ordered Ge₀.₆₂₅Si₀.₃₇₅ (#1), neutral Si monovacancy (site 1 of 6), simulation box of 32 atoms / PBE / calculated electronic gap between occupied and empty levels: 0.000 eV
HfSnO4 (I41md), (110) surface, 7.2 Å film / LAK (remark: doubtful: it includes the strain energy of another functional's geometry) / surface energy: 1.56 J/m2
O3-type CrNaS₂(11-20), thickness t = 8.8 Å / PBEsol / magnetic moment: 0.75 Bohr magnetons per atom
AlGaS₃(100) (#12), thickness t = 22.7 Å / RPBE / calculated band gap: 1.41 eV
Al₂CdS₄ (#141), substitutional In on the Al site, on 1 of 8 sublattice sites / PBEsol / ΔE_sub: 1.44 eV
ZnTe(110), thickness t = 6.6 Å / PBE / average nearest-neighbor distance: 2.628 Å / slab thickness between the outermost nuclei: 4.705 Å / shortest interatomic distance: 2.614 Å
ordered Sn₀.₇₅Si₀.₂₅ (#115) / WC / elastic Debye temperature θD: 241.1 K
Ta3Ge5Si (C2) / r2SCAN+D3(BJ) / density of electronic states g(E) within roughly 0.4 eV on either side of the Fermi level: 0.305 states/eV per atom
ordered PbSe₀.₅Te₀.₅(11-20) (#166), thickness t = 8.9 Å / PBE (remark: doubtful: it includes the strain energy of another functional's geometry) / surface energy: 0.23 J/m2
In2BAlN4 (I-4), (100) surface, 11.4 Å film / PBEsol / ionization potential: 5.08 eV
Rb2PtC2 (P-3m1) / PET-OMat-S (machine-learned potential) / formation enthalpy: -0.14 eV/atom
Ga4N2PAs (P3m1), neutral Ga-on-P antisite, 32-atom cell, from the pure elements / PBE / E_form: 1.72 eV